V2W7 intermetallic (No. 164) was studied in PBEsol, where its D(E) averaged from about 0.4 eV below to about 0.4 eV above EF equals 0.437 states/eV per atom.
kagome metal potassium vanadium antimonide was studied in optB88-vdW, where its D(E) averaged from about 0.4 eV below to about 0.4 eV above EF equals 0.625 states/eV per atom.
Fe7GaN2 (Fm-3m) was studied in SCAN+rVV10, where its D(E) averaged from about 0.4 eV below to about 0.4 eV above EF equals 0.686 states/eV per atom, its near-EF spin polarization equals -69.16 % and its highest spin moment of any atom equals 3.113 μ_B.
Within r²SCAN, the Pb_{Ta} defect (site 2 of 3) in ZrTaC2 (zirconium tantalum carbide) (No. 156) (1 in 9) is found to have a D(E) averaged from about 0.4 eV below to about 0.4 eV above EF of 0.269 states/eV per atom.
Within r²SCAN, the Na_{Ni} defect in nickel(II) aluminate (No. 141) (1 in 4) (remark: doubtful: the cells may be in different spin or electronic states, so their differences needn't come from the stated change) is found to have a D(E) averaged from about 0.4 eV below to about 0.4 eV above EF of 0.255 states/eV per atom.
The Pd_{Ni} defect in Zr2NiGe2 (zirconium nickel germanide) (No. 12) (1 in 6) was studied in vdW-DF-C09, where its D(E) averaged from about 0.4 eV below to about 0.4 eV above EF equals 0.530 states/eV per atom.
Y2CdGe2 (yttrium cadmium germanide) (No. 127) was studied in SOGGA, where its D(E) averaged from about 0.4 eV below to about 0.4 eV above EF equals 0.321 states/eV per atom.
Pt5AgSi (platinum silver silicide) (No. 123) was studied in r²SCAN, where its D(E) averaged from about 0.4 eV below to about 0.4 eV above EF equals 0.683 states/eV per atom.
Within PBEsol, the neutral V_{Ni} defect in Ni2Sn3 intermetallic (No. 194) (30-atom cell) is found to have a D(E) averaged from about 0.4 eV below to about 0.4 eV above EF of 0.375 states/eV per atom.
Ga2Al6N7P (No. 156) was studied in LDA, where its D(E) averaged from about 0.4 eV below to about 0.4 eV above EF equals 0.065 states/eV per atom.
Within PBEsol, Cr3C (chromium carbide) (No. 62) is found to have a D(E) averaged from about 0.4 eV below to about 0.4 eV above EF of 0.840 states/eV per atom.
Within r²SCAN, the neutral Mn_{Sc} defect in ScMnRuSi2 (scandium manganese ruthenium silicide) (No. 119) (25-atom cell) is found to have a D(E) averaged from about 0.4 eV below to about 0.4 eV above EF of 0.382 states/eV per atom, a near-EF spin polarization of 14.57 %, a total spin magnetic moment of the cell of 18.24 μ_B and a highest spin moment of any atom of 4.312 μ_B.
Within PBEsol, the Zr_{Ta} defect in HfTaAg intermetallic (No. 129) (1 in 8) is found to have a D(E) averaged from about 0.4 eV below to about 0.4 eV above EF of 0.818 states/eV per atom.
P substituting for C in ScB2C (Pmma) (1 in 8) was studied in OFR2, where its D(E) averaged from about 0.4 eV below to about 0.4 eV above EF equals 0.235 states/eV per atom.
Within HSE06, Ir substituting for Ga in V2GaC (P63/mmc) (12.5% Ir) is found to have a D(E) averaged from about 0.4 eV below to about 0.4 eV above EF of 0.373 states/eV per atom.
Within r²SCAN, Ga substituting for Pd in B2 PdCu (Pm-3m) (1 in 16) is found to have a D(E) averaged from about 0.4 eV below to about 0.4 eV above EF of 0.499 states/eV per atom.
barium silicide (No. 191) was studied in r2SCAN-L, where its D(E) averaged from about 0.4 eV below to about 0.4 eV above EF equals 0.549 states/eV per atom.
The neutral V_{Rh} defect (site 1 of 3) in La2Rh4CuSn3 intermetallic (No. 115) (30-atom cell) was studied in PBEsol, where its D(E) averaged from about 0.4 eV below to about 0.4 eV above EF equals 0.630 states/eV per atom.
The neutral V_{Sc} defect in Sc2NO (No. 166) (28-atom cell) was studied in PBEsol, where its D(E) averaged from about 0.4 eV below to about 0.4 eV above EF equals 0.227 states/eV per atom.
The Pt_{Ni} defect in NiIn2Te4 (nickel indium telluride) (No. 82) (1 in 5) was studied in mBEEF, where its D(E) averaged from about 0.4 eV below to about 0.4 eV above EF equals 0.716 states/eV per atom.
A neutral La vacancy in LaAg6Al2 (P4/mmm) (36-atom cell) was studied in r²SCAN, where its D(E) averaged from about 0.4 eV below to about 0.4 eV above EF equals 0.399 states/eV per atom.
The neutral Rh_{Al} defect (site 1 of 2) in RhNiAl2 intermetallic (No. 123) (24-atom cell) was studied in r2SCAN+rVV10 (remark: doubtful: the average over energy may be far from the value at the Fermi level itself, and can even change the other way), where its D(E) averaged from about 0.4 eV below to about 0.4 eV above EF equals 0.486 states/eV per atom.
A neutral Zn vacancy (site 1 of 2) in Zn3GeSb4 (I-42m) (32-atom cell) was studied in r2SCAN+SOC, where its D(E) averaged from about 0.4 eV below to about 0.4 eV above EF equals 0.442 states/eV per atom.
Within r2SCAN-L, the As_{Ge} defect (site 2 of 4) in Sc2Nb3Ge3 (scandium niobium germanide) (No. 38) (1 in 12) is found to have a D(E) averaged from about 0.4 eV below to about 0.4 eV above EF of 0.535 states/eV per atom.
A neutral Ga vacancy (next to 2 Ga and 8 Nb) in Nb10Ga3Sn3 (P1) (32-atom cell) was studied in PBEsol, where its D(E) averaged from about 0.4 eV below to about 0.4 eV above EF equals 0.682 states/eV per atom.
The Cl_{S} defect (4-fold site) in trivanadium tetrasulfide (No. 176) (12.5% Cl) was studied in r²SCAN, where its D(E) averaged from about 0.4 eV below to about 0.4 eV above EF equals 0.394 states/eV per atom.
Within HSEsol, the Au_{Ru} defect (next to 7 Al, 6 Ru and 1 Ta) in TaRu6Al5 intermetallic (No. 12) (1 in 18) is found to have a D(E) averaged from about 0.4 eV below to about 0.4 eV above EF of 0.352 states/eV per atom.
Within HSE12, MgHf2Zr intermetallic (No. 99) is found to have a D(E) averaged from about 0.4 eV below to about 0.4 eV above EF of 0.695 states/eV per atom.
Within PBEsol, Y5InSe4 (yttrium indium selenide) (No. 87) is found to have a D(E) averaged from about 0.4 eV below to about 0.4 eV above EF of 0.367 states/eV per atom.
Within HSE06, the Cd_{Ga} defect (6-fold site) in Y3Cu2Ga9 intermetallic (No. 12) (1 in 18) is found to have a D(E) averaged from about 0.4 eV below to about 0.4 eV above EF of 0.266 states/eV per atom.
RuPt2CuAl2 intermetallic (No. 115) was studied in HSE06, where its D(E) averaged from about 0.4 eV below to about 0.4 eV above EF equals 0.424 states/eV per atom.
A neutral Ti vacancy (site 2 of 2) in Zr2Ti4MoN7 (P-1) (42-atom cell) was studied in r2SCAN+D3(BJ), where its D(E) averaged from about 0.4 eV below to about 0.4 eV above EF equals 0.382 states/eV per atom.